First-principles data

zirconium titanium palladium telluride Zr2TiPdTe8 (space group No. 6), two-dimensional (2D) nanosheet, 1L / rVV10 / E_vac − EF: 4.82 eV
strontium iron nitride SrFeN2 (space group No. 14), (110) slab, 8.8 Å thick layer / N12 / E_vac − EF: 1.77 eV
hafnium niobium titanium oxide HfNbTi2O8 (space group No. 65), (010) slab, 10.0 Å thick layer / DFT-PBEsol (remark: doubtful) / E_vac − EF: 4.61 eV
Pd-Au-In compound Pd4AuIn (space group No. 12), (010) slab, 3.9 Å thick layer / DFT-HSE06 / E_vac − EF: 4.73 eV
Co-Ga-Al compound CoGa2Al6 (space group No. 189), (10-10) slab, 5.9 Å thick layer / DFT-r2SCAN / E_vac − EF: 4.43 eV
titanium(III) oxide, (11-20) slab, thickness of about 8 Å, with substitution of the outermost O by S / v2-sregTM / E_vac − EF: 5.04 eV
NiPt5GeSi2 (100) surface (space group No. 119), 3.9 Å thick layer / HISS (remark: doubtful) / E_vac − EF: 4.95 eV
Sc3Te2Se2 (110) surface (space group No. 12), 7.4 Å thick layer / DFT-r2SCAN / E_vac − EF: 4.10 eV
Sc2NO (001) surface (space group No. 15), 11.1 Å thick layer / DFT-PBEsol (remark: doubtful: the cell isn't fully relaxed) / E_vac − EF: 1.63 eV
Nb-Ni-Al compound NbNiAl2 (space group No. 123), (110) slab, 8.0 Å thick layer / DFT-PBEsol / E_vac − EF: 4.43 eV
TaRh2Zn (space group I4/mmm), (100) surface, 6.1 Å film / DFT-PBEsol / E_vac − EF: 4.64 eV
Ti-Nb compound TiNb2 (space group No. 139), (101) slab, 12.4 Å thick layer / r2SCAN+SOC / E_vac − EF: 3.53 eV
tantalum niobium indium carbide TaNbInC (space group No. 187), (11-20) slab, 7.9 Å thick layer / SG4 / E_vac − EF: 3.67 eV
magnesium vanadium oxide Mg5VO6 (space group No. 12), (010) slab, 9.0 Å thick layer / DFT-r2SCAN / E_vac − EF: 3.26 eV
ordered Hf1.5Zr0.5BiAs (11-20) surface (space group No. 156), 5.9 Å thick layer / DFT-PBEsol / E_vac − EF: 4.09 eV
Sc-Co-Cu compound Sc4Co2Cu (space group No. 166), (0001) slab, 21.1 Å thick layer / r2SCAN+rVV10 / E_vac − EF: 2.88 eV
RhNi2Te6 (space group P-31m), (11-20) surface, 6.7 Å film / optPBE-vdW / E_vac − EF: 5.08 eV
V-Rh compound VRh (space group No. 65), (100) slab, 17.3 Å thick layer / BEEF-vdW / E_vac − EF: 4.70 eV
Nb-Rh-Pt-Cu compound NbRhPtCu (space group No. 119), (100) slab, 3.9 Å thick layer / DFT (LDA) / E_vac − EF: 5.30 eV
Au-Bi compound Au2Bi3 (space group No. 194), (0001) slab, 13.3 Å thick layer / DFT (LDA) / E_vac − EF: 4.24 eV
Zr3SiN (space group Cmcm), (100) surface, 6.9 Å film / DFT-r2SCAN / E_vac − EF: 3.12 eV
Ta-W compound TaW5 (space group No. 12), (100) slab, 14.3 Å thick layer / DFT-HSE06 / E_vac − EF: 4.07 eV
lanthanum cobalt nickel phosphide LaCoNiP2, (100) slab, thickness of about 8 Å, with substitution of the outermost La by Y / DFT-PBEsol / E_vac − EF: 4.29 eV
Sc2MoGa5 (space group I4mm), (100) surface, 12.3 Å film / DFT-r2SCAN / E_vac − EF: 4.44 eV
Rh-Sn compound RhSn4 (space group No. 68), (010) slab, 11.5 Å thick layer / DFT-HSE06 / E_vac − EF: 4.41 eV
hafnium cobalt silicide HfCoSi (space group No. 129), (100) slab, 9.2 Å thick layer / r2SCAN+rVV10 / E_vac − EF: 4.12 eV
Pt-Cu compound PtCu2 (space group No. 164), (10-10) slab, 6.9 Å thick layer / TM / E_vac − EF: 4.99 eV
TiMoAl4, (001) film, about 12 Å thick ({001} on the underlying tetragonal axes), with Nb for the outermost Ti / DFT-HSE06 / E_vac − EF: 4.02 eV
Ta-Pt-Cu-Zn compound TaPtCuZn (space group No. 216), (110) slab, 13.0 Å thick layer / AM05 / E_vac − EF: 4.42 eV
gold antimonide Au3Sb2 (space group No. 55), (010) slab, 4.2 Å thick layer / DFT-r2SCAN (remark: doubtful) / E_vac − EF: 4.72 eV
Mg2NiSi (space group P63/mmc), (10-10) surface, 7.1 Å film / r2SCAN+rVV10 / E_vac − EF: 3.57 eV
vanadium tin oxide VSnO4 (space group No. 109), (110) slab, 13.9 Å thick layer / r2SCAN+D3(BJ)-ATM / E_vac − EF: 5.61 eV